First-principles data

M-fergusonite lutetium niobate, substitutional antimony impurity at the niobium site, site fraction 1/4
functional: RS-DDH
theoretical widest gap near the Fermi level: 5.384 eV
theoretical gap between filled and empty levels: 5.384 eV